Formula  Space group  Theory  Reflectance trough wavelength [nm]  Minimum reflectance of the dip [%]
PSeY2  Pmmn  r²SCAN  620  9